First-principles data

Calculations on C15 UOs<sub>2</sub> with r2SCAN yield a net magnetization of 0.67 μB per atom.
With PET-OMat-S+D3(BJ) (machine-learned potential), we obtain for C<sub>6</sub>H<sub>5</sub>ClN<sub>2</sub> (No. 2) (at 6 GPa) a frequency of the lowest Γ-point optical mode (negative values denote imaginary frequencies) of 76.95 cm-1.
With rVV10, we obtain for Pt1 S4 Zr1 (No. 10) (-0.5% uniaxial strain along [001]) a strain energy of 0.134 meV/atom and a σ (uniaxial, tension positive) of -0.412 GPa.
With MS2, we obtain for Cd3 Mg1 S2 Te2 (No. 25) (+1.6% biaxial strain in the (100) plane, other dimensions held) an electron effective mass of 0.13 m₀.